{"formula": "δ-tungsten mononitride(11-20) slab", "case": "11.5 Å thick layer", "xc": "WC", "density of electronic states g(E) within roughly 0.2 eV on either side of the Fermi level [states/eV per atom]": 0.508}